Computed values

amorphous SiO$_2$ with 4.1 F per nm², with adsorbed O$_2$, 0.69 intact molecules per nm² by r²SCAN+rVV10 (remark: one small patch, and a learned potential made the glass; the surface is metastable, as it has a lower form) => min. nonbonded d(O···O), adsorbate-surface 2.93 Å, largest O-O bond length change upon adsorption 0.001 Å
interstitial carbon at the coincidence boundary between B20-type CoSi(001) and the Ti-terminated TiN(111) surface, one solute per 1.15 nm² of interface, lattice-matched at 6:15 surface cells with a 0° twist, mismatch strain of 1.5% and -2.4% taken up by TiN by GGA-PBEsol (remark: the same calculation in r2SCAN missed its lab check; an idealized interface, with no sites tried inside the TiN; the interface was relaxed in a higher electronic state; the conductor would break within itself first) => Rice-Wang change in work of separation per solute atom, solute on the CoSi fracture surface (negative if embrittling) 1.36 eV
a-InGaZnO$_4$ cooled at a rate of 3 × 10¹² K/s, Ga atom (bonded to 5 O; 2.45 Å from the defect) at interstitial H (charge -1; as a hydroxyl; nearest metals In at 2.3 Å, Ga at 2.5 Å, In at 2.5 Å, Ga at 2.8 Å and Zn at 3.0 Å) by r²SCAN (remark: not checked against measurements; a learned potential made the glass; metals trap two of the electrons, and in HSE06 such forms are almost never as stable as charge +1; without the cell's charged background, about 0.2 eV higher per unit of positive charge; with the core hole its sign may differ) => initial-state contribution to the Ga 1s binding energy shift from the average over Ga atoms in the defect-free film 0.38 eV, initial-state Ga 1s core-level binding energy shift relative to the same atom in the defect-free structure 0.30 eV
ligand exchange [Cu(H$_2$O)$_4$]⁺ + C$_2$H$_3$N → [Cu(C$_2$H$_3$N)(H$_2$O)$_3$]⁺ + H$_2$O in water, ligand, in any protonation state: acetonitrile by ωB97M-V/SMD//B3LYP-D4 with 12 explicit outer waters (remark: this method missed its lab check; the method's mean absolute error on like measurements is 1.8 log units) => base-10 logarithm of the binding constant K at 25 °C 4.5, Δ$_r$G° at 25 °C -25.5 kJ mol⁻¹
monoclinic hafnium oxide (P2$_1$/c), Rh interstitial, charge +1, atom: Hf with 7 O at 2.08 to 2.24 Å and 1 Rh at 2.51 Å, 2.5 Å from the defect by PBEsol ΔSCF on r²SCAN geometries (remark: such values missed their lab check, which had only other elements; the frozen core may make Hf's shifts 10 to 20% too large) => E$_B$(Hf 4f) − E$_B$(Hf 4f, perfect crystal) -0.02 eV
clean α-Al$_2$O$_3$(0001) surface, Cl atom (bonded to Mo, and to Al of the surface; one of 2 alike) of intact adsorbed MoOCl4, 0.73 nm⁻² coverage by HSE06 ΔSCF on r²SCAN+rVV10 geometries (remark: not checked against measurements; partly dissociated, with a bond stretched by over 18%; a bond of the surface opens) => ΔBE(Cl 2p3/2) vs. Cl bonded to Mo in MoOCl$_4$(g) -1.31 eV
Mo(NH$_2$)F$_4$* → MoF$_4$* + NH$_2$* on the Mo/N-terminated β-Mo$_2$N(001) surface by harmonic transition-state theory on RPBE//rev-vdW-DF2 (remark: the program warned about an electronic state) => log10(k$_f$/s⁻¹) at 200 °C 2.1, log10(k$_f$/s⁻¹) at 300 °C 4.1, log10(k$_f$/s⁻¹) at 400 °C 5.4, log10 k$_b$ (s⁻¹ per site, unit coverages) at 300 °C 6.5
Si(100)-2×1 saturated with coadsorbed NH$_2$ and H (one pair per dimer, all NH$_2$ on one side of the row), reaction N-H* + BCl3 → N-BCl2* + HCl (first ligand exchange), 1.18 nm² supercell by HSE06-D3(BJ)//r²SCAN+rVV10 with a CCSD(T) cluster correction (remark: r2SCAN+rVV10 missed its lab check on barriers) => E$_a$ (from the adsorbed state) 0.48 eV, TS energy relative to isolated reactants -1.10 eV, reverse barrier (from an intermediate) 0.42 eV, overall barrier for reaction and desorption, taken as the largest uphill energy difference from any earlier to any later state 0.85 eV
the reaction AlHBr2* → AlHBr* + Br* on Mo(110) by RPBE//rev-vdW-DF2 (remark: this method puts whole depositions too far uphill; a bond is so stretched that an adsorbate may be little more than its pieces) => reaction energy for separately adsorbed reactants and products -0.40 eV
clean (0001) surface of ruthenium, band of the in-plane vibration of H bonded to three Ru (the higher in wavenumber of 2 such; one mode per cell) at the reacting site after the step NH3 → NH2* + H* (NH3 dissociates at a bond to H), cell area 1.0 nm² by rev-vdW-DF2 (remark: not checked against measurements; the product may have lower forms) => IR intensity per cell with the field normal to the surface 0.3 km/mol
Ru(EtCp)2 adsorbed on hydroxylated rutile SnO2(110), with 4.7 terminal OH and 4.7 bridging OH per nm², 0.78 intact molecules per nm² by HSE06-D3//r²SCAN+rVV10 (remark: not checked against measurements; the gap nearly closes, so it's sensitive to the cell and method; depends on the slab's thickness) => ΔE$_{ads}$ (negative means binding) -0.88 eV
Hf-alloyed anatase TiO$_2$ with 4 Hf on the Ti sublattice per 8 formula units, space group P21, single quasi-random configuration, relaxed stress-free cell by r²SCAN+rVV10 (remark: not checked against measurements) => effective coordination number (ECN) of titanium 5.9, largest titanium shift from the ideal position 0.11 Å, largest oxygen shift from the ideal position 0.16 Å
Si(001)-(2×1):H, reaction SiH3CH3(g) + H* → SiH2CH3* + H2(g) (exchange with a surface group; the two bonds swap partners) at a surface Ge atom next to Si, 2.36 nm² supercell by r²SCAN+rVV10 (remark: not checked against measurements; a state may be no true minimum) => transition-state energy relative to the adsorbed products 2.17 eV
2 QL α-In$_2$Se$_3$ film (octahedral sides in, tetrahedral sides out) sheared from AbBcA BaCcB to AbBcA CbAaC stacking order, ε$_{xx}$ = ε$_{yy}$ = -4%, atomic planes listed from the bottom, A/B/C for anions and a/b/c for cations by r²SCAN+rVV10 (remark: not checked against measurements) => magnitude of the electrostatic potential step across a lone α-In2Se3 layer on this lattice 1.411 V, single-layer 2D elastic constant C$_{11}$ 96.7 N/m, single-layer 2D elastic constant C$_{12}$ 43.3 N/m
(111) intrinsic stacking fault in a zinc-blende Ga$_{0.5}$In$_{0.5}$As random alloy, before any segregation by r²SCAN (remark: this method missed its lab check) => fault energy 36.2 mJ/m²
elementary step CH$_3$CH* + * → CH$_3$* + CH* on Rh(111) by harmonic transition-state theory on rev-vdW-DF2 (remark: this method missed its lab check on barriers) => log10(k$_f$/s⁻¹) at 200 °C 3.3, log10(k$_f$/s⁻¹) at 300 °C 5.0, log10(k$_f$/s⁻¹) at 400 °C 6.2, log10 k$_b$ (s⁻¹ per site, unit coverages) at 300 °C 3.0
bare AlN(10-10), C atom (bonded to 3 H and Al; one of 2 alike) of intact adsorbed AlMe3, coverage 1.08 per nm² by r²SCAN ΔSCF on r²SCAN+rVV10 geometries (remark: not checked against measurements; at best metastable, as a reacted form is lower) => C 1s core-level shift (CLS) referenced to C coordinated by 3 H and Al in the free AlMe3 molecule -1.54 eV, initial-state C 1s binding-energy shift vs. C bound to 3 H and Al in gas-phase trimethylaluminum -0.33 eV, final-state (screening) part of the C 1s shift (relative to C bonded to 3 H and Al in gaseous AlMe3) -1.21 eV
In-Ga-Zn oxide (amorphous, 2:1:1 metal atomic ratio), 99 O atoms, melt-quench model no. 2, without defects by LAK on r²SCAN geometries (remark: such values missed their lab check; a learned potential made the glass) => avg. ¹⁷O QCC magnitude (C_Q, all sites) 3.11 MHz, average absolute nuclear quadrupole coupling constant (C_Q) of ¹⁷O for the 42 sites with 3-fold metal coordination 4.21 MHz, average absolute nuclear quadrupole coupling constant (C_Q) of ¹⁷O for the 57 sites with 4-fold metal coordination 2.30 MHz
a-Si$_3$N$_4$ surface model with 4.3 NH$_2$ sites and 4.3 NH sites per nm², etch step (*N)3Si(NH2) + H2O(g) → (*N)3Si(OH) + NH3(g) (H2O replacing NH2), initial d(Si-N) = 1.73, 1.73, 1.79, 1.79 Å at the reacting Si, 1.73 Å bond broken, cell area 1.16 nm² by r²SCAN+rVV10 (remark: its edge-sharing tetrahedra may be unusually reactive; one patch of a glass that a learned potential made; one site of one small amorphous model; the surface is metastable, as it has a lower form) => vacuum-aligned highest occupied level of the product slab, free of gaseous products -4.66 eV, E$_{LUMO}$ − E$_{vac}$ of the slab (after the step, any gaseous product desorbed) -0.86 eV, change in outward dipole moment per cell after the reaction step and removal of any gaseous product, relative to the surface before the step -0.08 e Å
ordered Hf$_{0.5}$Zr$_{0.5}$O$_2$ (Pc), Mg incorporated on the Hf sublattice, total spin moment of 1 μB in the -1 charge state and 0 μB in the -2 charge state by r²SCAN (remark: one charge is never the lowest (negative U)) => generalised configuration coordinate offset ΔQ between the -1 and -2 charge states 2.37 amu^½ Å, max. atomic displacement, -1/-2 0.14 Å
the reaction Si3H8* + Cl* → SiH3SiH2SiH2* + HCl* on Si-terminated C49-TiSi2(021) (axes a < c < b) by RPBE//rev-vdW-DF2 (remark: not checked against measurements; an adsorbate has partly split) => reaction energy for separately adsorbed reactants and products 0.58 eV
formation of the [SnCl(OH)$_4$(H$_2$O)]⁻ anion by H⁺ release from aqueous [SnCl(OH)$_3$(H$_2$O)$_2$] by PBE0-D3(BJ)/SMD//B3LYP-D4 with no outer waters and a literature proton hydration energy (remark: the same calculation in ωB97M-V/SMD missed its lab check; the method's mean absolute error on like measurements is 4.1 log units) => pKa value at 25 °C 6.2
BaPd$_2$Sb$_2$ (I4/mmm), r2SCAN-relaxed structure by r²SCAN + spin-orbit coupling + Boltzmann transport with a constant mean free path (remark: the same calculation in r2SCAN missed its lab check; without dispersion, so weakly bound layers or chains may lie too far apart) => ordinary low-field Hall coefficient R$_H$ for B ∥ a at 295 K (negative for electrons) 1.04 ×10⁻¹⁰ m³/C, initial slope dρ_H/dB of the ordinary Hall resistivity at 295 K for B ∥ c (negative if electron-like) -0.908 ×10⁻¹⁰ m³/C, direction-averaged initial slope dρ_H/dB of the ordinary Hall resistivity at 295 K (negative if electron-like) 0.392 ×10⁻¹⁰ m³/C
Be_B defect in a freestanding h-BN monolayer by dielectric-dependent range-separated hybrid r²SCAN (remark: the conduction band edge is a weakly bound state; such values missed their lab check) => acceptor level (0/-) below E$_c$ 5.33 eV